Computed values

La2MgCu2 (P4/mbm), r2SCAN structure; PBEsol + Boltzmann transport with a constant mean free path (remark: the same calculation in r2SCAN missed its lab check); apparent carrier density from the size of the mean Hall coefficient at 295 K: 3.54 ×10²² cm⁻³; Hall mobility at 295 K per nm of mean free path: 1.12 cm²/(V s)
an interstitial O at the 180° domain wall on (010) in polar orthorhombic (Pca21) Hf0.5Zr0.5O2, with the tetragonal pattern reversed and the polar layers in register, which is locally Pbca, cations ordered in planes that alternate along c, charge -2, defect at (0.5, 0, 1) of the non-polar parent's cell, one defect per 53 Å² of wall, wall moving with oxygen crossing the cation plane; HSE06 on r2SCAN+rVV10 geometries (remark: not checked against measurements; the defect partly reverses its neighbours; the defect changes its form as the wall passes; a layer can be half reversed, so the wall's places are only nominal; the extra O can hold its layer partly reversed; a lower path may be missing; uncorrected for its images' field, which can attract the wall); highest overall climb for the wall to pass the defect (easier direction): 1.040 eV; highest overall climb for the wall to pass the defect (harder direction): 1.052 eV
a free-standing (011) film of 5 cation layers cut from polar orthorhombic (Pca21) HfO2, polar axis c, bare; HSE06 on r2SCAN+rVV10 geometries (remark: not checked against measurements; the k-mesh can miss a band edge); electron affinity (from the bulk band edge, polarization's positive face): 0.09 eV; electron affinity (from the bulk band edge, polarization's negative face): 1.74 eV
amorphous-phase InGaZnO₄, In atom (with a share of the trapped electrons; neighbours O at 2.12, 2.13, 2.21 and 2.27 Å; nearest metal In at 2.83 Å; 1.78 Å from the defect) at an O vacancy holding one H (charge -1; as H on metal; the missing O was bonded to 3 In and 1 Ga; nearest metals In at 1.6 Å, In at 1.8 Å, In at 2.2 Å, Zn at 3.5 Å and Ga at 3.6 Å); LAK ΔSCF on r2SCAN geometries (remark: not checked against measurements; a learned potential made the glass; metals trap two of the electrons, and in HSE06 such forms are almost never as stable as charge +1; without the cell's charged background, about 0.2 eV higher per unit of positive charge); core-level In 3d binding-energy shift (relative to its element's mean in the defect-free film): -0.08 eV
SiOCH, modeled as methylated amorphous SiO₂ with 2.8 Si-CH₃ and 1.4 OH per nm², MoOF4 adsorbed, 10 Pa gas pressure, 1.45 nm² cell; transition-state theory on rev-vdW-DF2//r2SCAN+rVV10 (remark: not checked against measurements; one patch of a glass that a learned potential made; the slab may have a lower form); log10 of the equilibrium fractional coverage by the intact molecule, ignoring reactions (250 °C): -7.1
unsupported 8-cation-layer ZrO₂ (011) slab cleaved from the monoclinic P21/c phase, double-sided HCl adsorption, 3 per side per 38 Å² cell; r2SCAN on r2SCAN+rVV10 geometries (remark: not checked against measurements); surface energy (mean of both faces, relative to the crystal and free HCl at 0 K): -0.30 J/m²; energy relative to the bulk monoclinic (P21/c) phase and free HCl at 0 K: -87.9 meV per cation; energy change from the bare film (per HCl taken up, negative if favorable): -1.489 eV
InP(110) (clean surface), reaction AsH3(g) → AsH2* + H* (dissociative adsorption; AsH2 goes to the In atom and H to the P atom) at two top atoms that surface each other across a trough (bare In and bare P), simulation box cross-sectional area: 1.47 nm2; r2SCAN+rVV10 (remark: charges from the smooth valence density); Bader charge of the reacting In atom at the transition state: 0.87 e; Bader charge of the reacting P atom at the transition state: -0.75 e; Bader charge of the reacting As atom at the transition state: 0.29 e; Bader charge of the reacting H atom at the transition state: 0.05 e
an adlayer of PhEt on Mo(321), 1.11 nm² cell, PhEt: ethylbenzene; rev-vdW-DF2 (remark: not checked against measurements); mean adsorption energy per adsorbate (negative if bound) (0.9 per nm²): -2.59 eV; mean adsorption energy per adsorbate (negative if bound) (1.8 per nm²): -2.56 eV; mean adsorption energy per adsorbate (negative if bound) (2.7 per nm²): -1.93 eV; mean adsorption energy per adsorbate (negative if bound) (3.6 per nm²): -1.41 eV
regular Hf-O bond near the interface of HfO2 on Si(001), 1.7 Å into the amorphous HfO2 from interface 1, the upper (001) face of Si against HfO2, total charge 0, reaction: among the atoms of Hf-O + H2, a step that breaks Si-O and H-H and forms Si-H, O-Hf and O-H; HSE (remark: one path at one site in one model; a more direct path may be much lower; an end point may not be fully relaxed; more than one step, with one saddle converged; not checked against measurements); energy of the transition state relative to the neutral site alone and H2 in the gas: 2.63 eV
amorphous InGaZnO_x (In/Ga/Zn molar ratio 10/1/1), O atom (bonded to 3 In at 2.12 to 2.15 Å), sample 4, generated by quenching, no defect introduced; HSE06 on r2SCAN geometries (remark: such values missed their lab check; a learned potential made the glass); quadrupole coupling C_Q of ¹⁷O: 5.55 MHz
Si(100)-2×1 saturated with one OH and one H per dimer (OH groups aligned on one side of the row), band of the skeletal bend at N bonded to two C and Hf (mixed with the skeletal bend at Hf bonded to three N and O; 2 modes per cell) at the reacting site after the step O-H* + Hf(NEtMe)4 → O-Hf(NEtMe)3* + HNEtMe, computational cell 1.2 nm² in area; GGA-PBEsol (remark: not checked against measurements; the product may have lower forms); infrared intensity (per cell, field normal to the surface): 16 km/mol
reaction cyclo[CH(SiH)CHCHCHCH]* → cyclo[CH(Si)CHCHCHCH]* + H* on Si-terminated hexagonal MoSi2(10-11); harmonic transition-state theory on optB88-vdW//rev-vdW-DF2 (remark: the same calculation in rev-vdW-DF2 missed its lab check on barriers); log10 of the forward rate constant in s⁻¹ (200 °C): 11.4; log10 of the forward rate constant in s⁻¹ (300 °C): 11.7; log10 of the forward rate constant in s⁻¹ (400 °C): 11.8; log10 of the backward rate constant in s⁻¹ (300 °C, per site at unit coverages): 7.6